formula	space group	functional	result
CsCl-type LaAg	Pm-3m	r2SCAN	electrons per atom (filled shells, La 5d) 2.3; band centre from the Fermi level (filled shells, La 5d) -1.72 eV; electrons per atom (filled shells, La 4f) 0.1; band centre from the Fermi level (filled shells, La 4f) -1.47 eV; electrons per atom (filled shells, Ag 4d) 9.7; band centre from the Fermi level (filled shells, Ag 4d) -5.05 eV
Y₄PtIn₃	P4/mmm, No. 123	r2SCAN	electrons per atom (filled shells, In 5p) 2.3; band centre from the Fermi level (filled shells, In 5p) -2.21 eV
Zn₂FeAl₃O₈	R-3m, No. 166	r2SCAN+U	electrons per atom (filled shells, O 2p) 5.2; band centre from the valence band top (filled shells, O 2p) -3.27 eV
La₄ThP₅	I4/m, No. 87	r2SCAN+rVV10	electrons per atom (filled shells, La 5d) 2.0; electrons per atom (filled shells, La 4f) 0.2; band centre from the Fermi level (filled shells, La 4f) -2.00 eV; electrons per atom (filled shells, Th 6d) 2.5; electrons per atom (filled shells, Th 5f) 0.5; band centre from the Fermi level (filled shells, Th 5f) -1.95 eV
La3Ta2N5S2	I4/mmm	r2SCAN	electrons per atom (filled shells, La 5d) 1.4; band centre from the valence band top (filled shells, La 5d) -3.05 eV; electrons per atom (filled shells, La 4f) 0.2; band centre from the valence band top (filled shells, La 4f) -1.82 eV; electrons per atom (filled shells, Ta 5d) 2.6; band centre from the valence band top (filled shells, Ta 5d) -4.03 eV
Sc₅Ni₄Al	P4/mmm, No. 123	r2SCAN	electrons per atom (filled shells, Sc 3d) 1.9; band centre from the Fermi level (filled shells, Sc 3d) -2.13 eV; electrons per atom (filled shells, Ni 3d) 8.9; band centre from the Fermi level (filled shells, Ni 3d) -2.09 eV; electrons per atom (filled shells, Al 3p) 2.5; band centre from the Fermi level (filled shells, Al 3p) -2.47 eV
YZnNpO₆	P-31c, No. 163	r2SCAN	electrons per atom (filled shells, Np 5f) 3.5; band centre from the valence band top (filled shells, Np 5f) -2.13 eV; electrons per atom (filled shells, O 2p) 4.7; band centre from the valence band top (filled shells, O 2p) -2.22 eV
C17H15BrN2O2	P-1	r2SCAN+rVV10	electrons per atom (filled shells, C 2p) 2.7; band centre from the valence band top (filled shells, C 2p) -5.01 eV; electrons per atom (filled shells, H 1s) 0.7; band centre from the valence band top (filled shells, H 1s) -5.59 eV; electrons per atom (filled shells, O 2p) 4.4; band centre from the valence band top (filled shells, O 2p) -4.20 eV
C₁₀H₁₁AuIN₃	P-1, No. 2	r2SCAN+rVV10	electrons per atom (filled shells, H 1s) 0.7; band centre from the valence band top (filled shells, H 1s) -6.56 eV; electrons per atom (filled shells, I 5p) 5.5; band centre from the valence band top (filled shells, I 5p) -1.75 eV
AcAgOS	P4/nmm, No. 129	r2SCAN	electrons per atom (filled shells, Ag 4d) 9.8; band centre from the valence band top (filled shells, Ag 4d) -3.52 eV; electrons per atom (filled shells, Ac 6d) 1.2; band centre from the valence band top (filled shells, Ac 6d) -2.83 eV; electrons per atom (filled shells, Ac 5f) 0.4; band centre from the valence band top (filled shells, Ac 5f) -2.24 eV
Pb₄O₂SCl₂	C2/m, No. 12	r2SCAN+rVV10	electrons per atom (filled shells, Pb 6s) 1.8; band centre from the valence band top (filled shells, Pb 6s) -6.51 eV; electrons per atom (filled shells, Pb 6p) 1.1; band centre from the valence band top (filled shells, Pb 6p) -3.09 eV; electrons per atom (filled shells, O 2p) 4.9; band centre from the valence band top (filled shells, O 2p) -2.81 eV
Sr₃Pd₂Au₂Ge₄	Immm, No. 71	r2SCAN	electrons per atom (filled shells, Pd 4d) 9.3; band centre from the Fermi level (filled shells, Pd 4d) -3.52 eV; electrons per atom (filled shells, Au 5d) 9.7; band centre from the Fermi level (filled shells, Au 5d) -5.07 eV; electrons per atom (filled shells, Ge 4s) 1.6; band centre from the Fermi level (filled shells, Ge 4s) -8.77 eV